r2SCAN gives monoclinic ordered Y3PSe1.5S0.5 [C2/m, #12] a mean Bader charge (Y) of 1.76 e, a mean Bader charge (P) of -2.13 e, a mean Bader charge (Se) of -1.53 e and a mean Bader charge (S) of -1.71 e.